crystal; space group; system; theory; remark; result
ferroelectric t-PbTiO3(001) (P4mm) between (001)-oriented palladium plates with no voltage across them; -; 17 cation planes thick, ending in TiO2, fcc Pd strained to fit the film, abrupt single-domain model; r²SCAN+rVV10; not checked against measurements; "relative change in out-of-plane lattice spacing from bulk to film center at the same in-plane lattice -2.0 %; average out-of-plane polar cation–anion displacement in the bulk 0.41 angstrom"
Si on the Al site at the coincidence interface between Al3Sc(111) and O-terminated α-quartz SiO2(0001); -; one solute atom per 0.87 nm², matched at 3:4 surface cells, rotated by 30°, SiO2 strained by 1.7% and 1.7%; RPBE; "the same calculation in r2SCAN missed its lab check; an idealized interface, with no sites tried inside the SiO2; the partner has distorted; a lower structure may exist; the conductor would break within itself first; the fracture surfaces are metastable; the bare oxygen-rich face may have a lower form"; Rice-Wang change in work of separation per solute atom, solute on the Al3Sc fracture surface (negative if embrittling) 0.09 eV
overall reaction MoO2Cl2(g) + 10 SiH3Cl(g) = MoSi2(s) + 6 SiCl2(g) + 2 SiO(g) + 15 H2(g); -; -; r²SCAN+rVV10//rev-vdW-DF2; this method missed its lab check, putting depositions too far uphill; "reaction energy without zero-point or thermal corrections 10.40 eV; ΔG_rxn (200 °C, each gas at 1 bar) 2.63 eV; ΔG_rxn (300 °C, each gas at 1 bar) 1.19 eV; ΔG_rxn (400 °C, each gas at 1 bar) -0.26 eV"
amorphous In-Ga-Zn oxide (In:Ga:Zn = 2:1:3); -; 24 In atoms, defect-free, quenched sample 2; HSE06 on r²SCAN geometries; "such values missed their lab check, which had only other elements; a learned potential made the glass"; "average magnitude of the ¹¹⁵In quadrupole coupling constant C_Q over all In atoms 239 MHz; average magnitude of C_Q(¹¹⁵In) for the 15 In atoms bonded to 5 O 244 MHz; average magnitude of C_Q(¹¹⁵In) for the 8 In atoms bonded to 6 O 228 MHz"
free-standing (101) slab of polar orthorhombic (Pca21) Hf0.5Zr0.5O2 with 8 cation layers; -; polar axis c, Hf and Zr in alternate planes, bare; HSE06 on r²SCAN+rVV10 geometries; "this method missed its lab check; the k-mesh can miss a band edge"; "ionisation energy I from bulk Ev at the surface with positive bound charge 6.23 eV; ionisation energy from the bulk band edge (polarisation's negative face) 8.49 eV"
CSi; F-43m, No. 216; (110) antiphase boundary, after sliding sideways from the ideal structure, with 2×10²⁰ free electrons per cm³; PBEsol on r²SCAN geometries; not checked against measurements; fault energy per unit area 2012 mJ/m²
LaAuIn; P-62m; r2SCAN structure; HSE06 hybrid DFT; -; "ballistic conductance per unit area across the (0001) plane 0.385 ×10¹⁵ S/m²; ballistic conductance per unit area across the (10-10) plane 0.196 ×10¹⁵ S/m²; ballistic conductance per unit area across the (11-20) plane 0.194 ×10¹⁵ S/m²; ballistic conductance per unit area across the (10-11) plane 0.353 ×10¹⁵ S/m²"
polar orthorhombic (Pca21) ZrO2 with Gd on 6.25% of the cation sites and compensating vacancies on 1.56% of the O sites; -; (001) film at +2% biaxial strain, one quasi-random Zr30Gd2O63 cell, uniform polarization reversal with oxygen crossing the cation planes, through Pbcm; r²SCAN+rVV10; not checked against measurements; "ΔEsw (switching barrier) 150.5 meV per formula unit; energy of the switched state relative to the initial state, with the dopant sites unchanged 14.1 meV per formula unit; Ps = ΔP/2 along the c axis 69.8 μC cm⁻²"
amorphous phase of In-Ga-Zn-O with 1:1:4 cation stoichiometry; -; "Zn atom (neighbours O at 1.94, 1.98 and 2.01 Å; H at 1.62 Å; nearest metal Zn at 2.88 Å; 1.62 Å from the defect) at an O vacancy holding one H (charge -1; as H on metal; the missing O was bonded to 1 In and 3 Zn; nearest metals Zn at 1.6 Å, Zn at 1.8 Å, In at 2.0 Å, Zn at 2.1 Å and Zn at 3.5 Å)"; r²SCAN ΔSCF; "not checked against measurements; a learned potential made the glass; it may ionize in a larger cell; metals trap two of the electrons, and in HSE06 such forms are almost never as stable as charge +1; without the cell's charged background, about 0.2 eV higher per unit of positive charge"; zinc 2p core-level binding energy minus its mean value in the film without defects 0.00 eV
SiH3(a) → SiH2(a) + H(a) on the Ni(111) facet; -; -; rev-vdW-DF2; not checked against measurements; reaction energy at infinite separation of the adsorbed species -0.29 eV
SiBCN glass (H atomic fraction 8%, model stoichiometry Si28B24N54C8H10); -; one He atom, at one cell's lowest site, centred 2.6 Å from the nearest atom of the undisturbed glass, closest contact He to H 2.60 Å, at rest; r²SCAN+rVV10; the glass is a bond-switching model; "ω_harm of the guest (highest mode, fixed host) 160 cm^-1; 2nd highest harmonic frequency of the guest (host atoms fixed) 90 cm^-1; 3rd highest harmonic vibrational wavenumber of the guest in the rigid glass 70 cm^-1"
SiH2Br adsorbate on W(110); -; -; RPBE//rev-vdW-DF2; the same calculation in rev-vdW-DF2 missed its lab check; ΔE_form with SiH4, HBr and H2 gases as the energy reference -2.55 eV
gaseous SiMe2(NH2)2; -; name: diaminodimethylsilane; ωB97M-V without VV10//ωB97X-D3(BJ); -; permanent dipole moment (PDM) 0.08 D
bixbyite In2O3; -; (H_i + Ga_In) complex, charge +1, C1 symmetry, local vibrational mode: the 2nd highest of 4, a bend or wag of H across its bond to O; PBEsol at r²SCAN's lattice; -; harmonic frequency 1002 cm^-1
an isolated pair of neutral Na and Sn atoms; -; lowest electronic state found, positive if the Sn end is positive; scalar-relativistic r²SCAN; -; "electric dipole moment μ(r = 0.6 Å) 2.00 D; electric dipole moment μ(r = 0.7 Å) 1.00 D; electric dipole moment μ(r = 0.8 Å) -2.80 D; electric dipole moment μ(r = 0.9 Å) -3.58 D; electric dipole moment μ(r = 1 Å) -3.44 D; electric dipole moment μ(r = 1.1 Å) -0.76 D"
amorphous indium-gallium oxide (3:1 In:Ga); -; "O atom (bonded to 2 In and 2 Ga; 2.79 Å from the defect) at an O vacancy holding one H (charge -1; as H on metal; the missing O was bonded to 3 In and 1 Ga; nearest metals Ga at 1.3 Å, In at 1.7 Å, In at 2.6 Å, In at 2.6 Å and In at 3.7 Å)"; HSE06 on r²SCAN geometries; "such values missed their lab check; a learned potential made the glass; metals trap two of the electrons, and in HSE06 such forms are almost never as stable as charge +1"; ¹⁷O QCC (C_Q) -2.22 MHz
substitutional S on one Si site 4.4 Å below the Si-terminated (112) surface of tetragonal WSi2; -; -; rev-vdW-DF2; -; "height h of S above the top atoms of the bare surface -4.42 angstrom; off-center displacement of S 0.05 angstrom; d_min(S–W) 2.47 angstrom; d_min(S–Si) 2.66 angstrom; QTAIM charge of S -0.83 e; maximum atomic displacement d_max in the host 0.15 angstrom"
amorphous indium gallium oxide (In:Ga = 2:1 in atomic ratio) with interstitial hydrogen; -; mean over sites; DD-PBE0 + transition-state theory with r²SCAN prefactors; "a learned potential made the glass; not checked against measurements; in r2SCAN it would probably ionise first at some sites"; "log10(k/s⁻¹) of the lowest-barrier metal-to-metal H hop at 100 °C, q = -1 2.5; log10(k/s⁻¹) of the lowest-barrier metal-to-metal H hop at 250 °C, q = -1 5.6; log10(k/s⁻¹) of the lowest-barrier metal-to-metal H hop at 400 °C, q = -1 7.2"
amorphous indium-gallium oxide (1:1 In:Ga); -; "O atom (neighbours In at 2.12 Å (which has 4 O), In at 2.19 Å (5 O), In at 2.27 Å (7 O), In at 2.28 Å (5 O); 2.64 Å from the defect) at an O vacancy (charge +1; the missing O was bonded to 2 In and 1 Ga; nearest metals Ga at 2.0 Å, In at 2.1 Å, In at 2.2 Å, Ga at 3.7 Å and In at 3.7 Å)"; LAK on r²SCAN geometries; "not checked against measurements; a learned potential made the glass; this form is never the stable one in HSE06"; "contact hyperfine parameter for O-17 -76.0 MHz; principal ¹⁷O HFCC (smallest in magnitude) -64.0 MHz; intermediate-magnitude principal value of the ¹⁷O hyperfine tensor -65.0 MHz; largest-magnitude principal value of the ¹⁷O hyperfine tensor -99.0 MHz"
CHf2Pb MAX phase; -; -; r2SCAN meta-GGA; not checked against measurements; C-p fraction of the projected DOS at the Fermi energy 4 %
bare Ge(100) p(2×2) surface with tilted dimers; -; "surface Ge atom (bonded to 3 Ge, and to N of the adsorbate; 0.5 Å below the adsorbate-free surface's top heavy atom) beside intact adsorbed SiMe3(NMe2), coverage 0.78 per nm²"; r²SCAN+rVV10; -; "Ge-Ge bond length (min) 2.49 angstrom; largest bonded Ge–Ge distance 2.63 angstrom; distance from surface Ge to the bonded N atom of the adsorbate 2.19 angstrom"
oxygen vacancy, amorphous InGaZnO4, 3 K/ps cooling; -; -; HSE06 (relaxed in HSE06); "a learned potential made the glass; not checked against measurements"; σ(Em,min) over sites, single vacancy hop, q = +2 0.40 eV
ZnTe; F-43m; interstitial H at the intrinsic stacking fault on (111), charge +1; r2SCAN meta-GGA; not checked against measurements; minimum segregation energy over sites in the planar fault, for the side of the polar fault on which the defect has the lower energy, negative if bound to the fault -0.015 eV
adsorbate-free Mo (110) facet; -; "surface Mo atom (bonded to 10 Mo, and to C and Al of the adsorbate; 0.1 Å above the adsorbate-free surface's top heavy atom; one of 3 alike) beside intact adsorbed AlMe3, coverage 0.89 per nm²"; RPBE ΔSCF on r²SCAN+rVV10 geometries; "its lab check passed, but had no case like this; at best metastable, as a reacted form is lower"; "molybdenum 3d5/2 electron binding energy below the Fermi level after calibration against a single experimental peak 227.74 eV; Mo 3d5/2 binding energy shift relative to the substrate peak -0.16 eV"